RbLi₂As [Pmmn, orthorhombic] by r2SCAN+rVV10 => energy offset between the first and second valence bands 0.30 eV
Rb₂ZnSnTe₄ [I4̄2m, tetragonal] by r2SCAN+rVV10 => energy offset between the first and second valence bands 0.00 eV
RbTl₂BiBr₆ [R3, rhombohedral] by r2SCAN+rVV10 => energy offset between the first and second valence bands 0.07 eV
CsCuZrBr6 [C2] by r2SCAN+rVV10 => energy offset between the first and second valence bands 0.05 eV
C₆H₄F₂ [P2₁/c, monoclinic] by r2SCAN+rVV10 => energy offset between the first and second valence bands 0.29 eV
TiO(IO3)2 [Cmc21] by r2SCAN+rVV10 => energy offset between the first and second valence bands 0.00 eV
Rb₃ZrF₇ [Cm, monoclinic] by r²SCAN => energy offset between the first and second valence bands 0.01 eV
RbZn₂P₃O₁₀ [C2/c, monoclinic] by r²SCAN => energy offset between the first and second valence bands 0.00 eV
Ba₃Lu₂UO₉ [P3̄m1, trigonal] by r²SCAN => energy offset between the first and second valence bands 0.00 eV
NaPd₂S₃ [P3̄m1, trigonal] by r²SCAN => energy offset between the first and second valence bands 0.00 eV
KZrSe₂F [P2₁/m, monoclinic] by r2SCAN+rVV10 => energy offset between the first and second valence bands 0.17 eV
SrB₂Se₄ [R3̄, rhombohedral] by r2SCAN+rVV10 => energy offset between the first and second valence bands 0.04 eV
C₉H₁₄CdN₃NaO₁₀ [P1̄, triclinic] by r2SCAN+rVV10 => energy offset between the first and second valence bands 0.00 eV
Na3Nd2TbSe6 [C2/m] by r2SCAN+rVV10 => energy offset between the first and second valence bands 0.00 eV
PdTeO3 [C2/m] by r2SCAN+rVV10 => energy offset between the first and second valence bands 0.00 eV
NiSiSe [Pca21] by r²SCAN => energy offset between the first and second valence bands 0.38 eV
RbAsS₃ [P2₁, monoclinic] by r2SCAN+rVV10 => energy offset between the first and second valence bands 0.23 eV
Li4Dy3ScS8 [R-3m] by r²SCAN => energy offset between the first and second valence bands 0.01 eV
CsRbCa₂Bi₂ [P4mm, tetragonal] by r2SCAN+rVV10 => energy offset between the first and second valence bands 0.00 eV
Cd[B(OH)₄]₂·2H₂O [P2/c, monoclinic] by r2SCAN+rVV10 => energy offset between the first and second valence bands 0.00 eV
BaAg2PbCl6 [R3] by r2SCAN+rVV10 => energy offset between the first and second valence bands 0.00 eV
AgAlBr₃Cl [P1, triclinic] by r2SCAN+rVV10 => energy offset between the first and second valence bands 0.03 eV
ordered Rb₁.₅Li₁.₅Sb [R3̄m, rhombohedral] by r2SCAN+rVV10 => energy offset between the first and second valence bands 0.00 eV
Na₂RaSnS₄ [I4̄2m, tetragonal] by r2SCAN+rVV10 => energy offset between the first and second valence bands 0.17 eV